r2SCAN+rVV10 predicts that YF3(101) (Pnma)/CdSe(11-20) (P63mc) has a work of separation of 0.323 J m-2, a minimum distance across the interface d_min of 2.40 Å and a potential step due to the interface dipole of -0.262 eV.

r2SCAN+rVV10 gives HfW2(110) (Fd-3m)/IrGe(011) (Pnma) a work of separation of 4.93 J m-2, a minimum distance across the interface d_min of 2.57 Å and a contact potential difference Φ(HfW2) − Φ(IrGe) of -0.677 eV.

r2SCAN gives Cs2Mg3H8 [C2/m] an E_f of -0.29 eV atom⁻¹.

r2SCAN+rVV10 gives monolayer WSe2 on In(001) a work per unit area to rigidly separate the interface of 0.375 J m-2, an interface distance d of 3.36 Å, a WF of the contact of 4.05 eV and a change in E_vac after adding the 2D layer of 0.113 eV.

r2SCAN+rVV10 gives CdS(10-10) (P63mc)/InN(0001)A (P63mc) a work of separation of 1.11 J m-2 and a minimum distance across the interface d_min of 1.69 Å.

HSE06 + spin-orbit coupling gives the GaAs–In0.3125Al0.25Ga0.4375As0.3125P0.6875 heterointerface, (001) orientation, at the in-plane lattice constant of GaAs a conduction band lineup (In0.3125Al0.25Ga0.4375As0.3125P0.6875 measured from GaAs) of 0.292 eV, a valence band lineup (GaAs measured from In0.3125Al0.25Ga0.4375As0.3125P0.6875) of 0.397 eV, a calculated energy gap of GaAs of 1.30 eV and a calculated energy gap of In0.3125Al0.25Ga0.4375As0.3125P0.6875 of 1.99 eV.

r2SCAN+rVV10 predicts that Pnma PtGe(101) on R3m MoS2(0001) has a minimum distance across the interface d_min of 2.38 Å and a potential step due to the interface dipole of 0.219 eV.

r2SCAN+rVV10 gives Ba2Nb5O9(001) (P4/mmm)/HfPdSn(100) (F-43m) a minimum distance across the interface d_min of 2.12 Å and a potential step due to the interface dipole of -1.52 eV.

r2SCAN+rVV10 with HSE06 band edges gives a bilayer with LaOCl on top of WS2 (remark: this method failed a lab check: barrier for holes) a valence band lineup (WS2 measured from LaOCl) of 2.21 eV.

r2SCAN+rVV10 with HSE06 band edges gives the La2Si2O7(001) (P21/c)/BaCu2Se2(100) (Pnma) interface a valence band lineup (La2Si2O7 measured from BaCu2Se2) of -3.15 eV and a conduction band lineup (La2Si2O7 measured from BaCu2Se2) of 2.11 eV.

r2SCAN+rVV10 with HSE06 band edges predicts that P-43n Ag3PO4(110) on F-43m InAs(110) has a valence band lineup (Ag3PO4 measured from InAs) of -1.42 eV and a conduction band lineup (Ag3PO4 measured from InAs) of 0.0568 eV.

r2SCAN+rVV10 predicts that Fm-3m ScN(100) on Fd-3m Si(100), fit 3 has a minimum distance across the interface d_min of 1.80 Å and a potential step due to the interface dipole of -1.82 eV.

r2SCAN+rVV10 predicts that P41212 TeO2(101) on P42/mnm SnO2(101), fit 2 has a work of separation of 0.993 J m-2, a minimum distance across the interface d_min of 2.01 Å and a potential step due to the interface dipole of -1.02 eV.

r2SCAN+rVV10 with HSE06 band edges gives the TaRuSb(110) (F-43m)/CdGeAs2(101) (I-42d) interface a valence band lineup (TaRuSb measured from CdGeAs2) of -0.154 eV and a conduction band lineup (TaRuSb measured from CdGeAs2) of 0.639 eV.

r2SCAN+rVV10 gives Sc2C(0001) (P-3m1)/AlSb(111)B (F-43m) (remark: this method failed a lab check: work of separation) a work of separation of 2.55 J m-2.

r2SCAN+rVV10 predicts that InGaAs2(100) (P-4m2) [zincblende (110)]/CuAlSe2(101) (I-42d) has a work of separation of 0.737 J m-2, a minimum distance across the interface d_min of 2.46 Å and a potential step due to the interface dipole of -0.640 eV.